Formula, System, Theory, Remark, Log10 of the uptake rate on TiC(100) over that on HfO2 (150 °C)
bare TiC(100) versus amorphous HfO2 with 6.7 OH per nm², "initial uptake of tetrakis(dimethylamido)hafnium with no inhibitor, precursor at 10 Pa", transition-state theory on rev-vdW-DF2//r2SCAN+rVV10 (no better than guessing on published processes), "this method missed its lab check on sticking probabilities; first steps on ideal surfaces, not a film's selectivity; one patch of a glass that a learned potential made; this approach missed its lab check on selectivity; uptake on TiC(100) may be too high", 0.0